Compound & Symmetry & Theory & Result & experiment \\
\hline
Ba$_2$MgRh & R3m & r2SCAN+rVV10 & relative change in magnetic moment per unit volumetric strain, (dM/M)/(dV/V) -1.83; bulk modulus under hydrostatic loading 14.2 GPa & - \\
Ni3Ga2Al & P4/mmm & DFT-r2SCAN & number of 3p electrons per aluminum atom in filled states 2.4; occupied Al 3p band center relative to the Fermi level -4.66 eV & - \\
ZrTiIr$_2$ & P4/mmm & DFT-r2SCAN & Ti quadrupolar coupling constant C$_Q$ (absolute value) 5.82 MHz; highest pure quadrupole resonance frequency of titanium 1.25 MHz & - \\
Sc$_6$PdTe$_2$ & P$\bar{6}$2m & DFT-r2SCAN & mean atoms-in-molecules (AIM) charge on Sc 1.19 e; mean atoms-in-molecules (AIM) charge on Pd -3.24 e; mean atoms-in-molecules (AIM) charge on Te -1.95 e & - \\
MgSO$_4$·4H$_2$O & P2$_1$/c & r2SCAN+rVV10 shifted to the HSE06 gap & long-wavelength index of refraction 1.51; electronic dielectric constant 2.29; n at 589 nm 1.52; long-wavelength birefringence 0.015; birefringence (λ = 589 nm) 0.015; Abbe's number 90 & refractive index 1.49 (leonhardtite (starkeyite), at 589 nm, least principal value) \\
Zr$_3$MnFe$_8$ & R3m & DFT-r2SCAN & number of 4d electrons per zirconium atom in filled states 3.2; occupied Zr 4d band center relative to the Fermi level -2.28 eV; number of 3d electrons per manganese atom in filled states 5.6; occupied Mn 3d band center relative to the Fermi level -2.30 eV; number of 3d electrons per iron atom in filled states 6.8; occupied Fe 3d band center relative to the Fermi level -2.39 eV & - \\
ScZr4Co5 & P4/mmm & DFT-r2SCAN & relative change in magnetic moment per unit volumetric strain, (dM/M)/(dV/V) 1.62; bulk modulus under hydrostatic loading 126 GPa & - \\
Hf$_2$PtCu & P2$_1$/m & DFT-r2SCAN & abs. cross section per particle volume (small sphere in water, 400–700 nm) 18 μm²/μm³; abs. cross section per particle volume (small sphere in water, 700–1350 nm) 4.9 μm²/μm³ & - \\
Hf$_3$Pd$_4$Bi$_2$Sb$_2$ & I$\bar{4}$2m & DFT-r2SCAN & 11 component of the elastic stiffness tensor in Voigt notation 154 GPa; 12 component of the elastic stiffness tensor in Voigt notation 88.3 GPa; 13 component of the elastic stiffness tensor in Voigt notation 85.3 GPa; 33 component of the elastic stiffness tensor in Voigt notation 151 GPa; 44 component of the elastic stiffness tensor in Voigt notation 47.6 GPa; 66 component of the elastic stiffness tensor in Voigt notation 55.3 GPa & - \\
KYTe2 & R-3m & DFT-HSE06 & calculated energy band gap 2.0 eV & - \\
Na$_2$CrNpO$_6$ & P2$_1$/c & r2SCAN+U & energy above the convex hull 136 meV per atom; calculated density 6.08 g/cm^3 & - \\
SrScIr$_4$ & F$\bar{4}$3m & DFT-r2SCAN & partial DOS of Sr 4d states at E$_F$ per eV and Sr atom 0.14; partial DOS of Sc 3d states at E$_F$ per eV and Sc atom 0.31; partial DOS of Ir 5d states at E$_F$ per eV and Ir atom 1.22 & - \\
TlBi$_2$ & P6/mmm & r2SCAN+rVV10 & plasma energy 7.77 eV; v$_F$,rms 12.5 ×10⁵ m/s; ρ$_0$ × λ 10.5 ×10⁻¹⁶ Ω m²; plasma frequency along the direction where it is lowest 7.23 eV; maximum plasma frequency 8.74 eV; product of bulk resistivity and mean free path (ρ$_{0λ}$) along the optimal axis 8.58 ×10⁻¹⁶ Ω m² & - \\
La$_3$Co$_3$Ga & Cmcm & DFT-r2SCAN & number of 4s electrons per gallium atom in filled states 1.2; occupied Ga 4s band center relative to the Fermi level -6.68 eV; number of 4p electrons per gallium atom in filled states 2.4; occupied Ga 4p band center relative to the Fermi level -2.29 eV & - \\
Suzuki-type Na$_6$MnCl$_8$ & - & DFT-HSE06 & calculated energy band gap 5.4 eV & - \\
Ca$_4$RhAg & P4/mmm & DFT-r2SCAN & real part ε$_1$ of the complex permittivity for 633 nm light -11; ε$_2$ at 633 nm 12 & - \\